DFT results

Calculations on orthorhombic Au2Ag2Pd (space group Pmmn) (2/2 SL) with optB86b-vdW yield a calculated bandgap energy of 0.00 eV.
Calculations on Ta3Nb3Te2 (space group R32) (1 + 1 superlattice) with PBEsol yield a calculated bandgap energy of 0.00 eV.